HfZr2TiSi4O16 [P-4m2, no. 115] / HSEsol (remark: doubtful: it includes the strain energy of another functional's geometry) / energy of mixing from ZrTiSi2O8 and HfZrSi2O8 in the I-4m2 structure: 3.992 meV/atom